First-principles data

Gd4SiS3 (space group #139) / DFT-HSE06 / theoretical band gap 0.00 eV
Cu2InAlTe4 (space group #82) / DFT-HSE06 / theoretical band gap 1.56 eV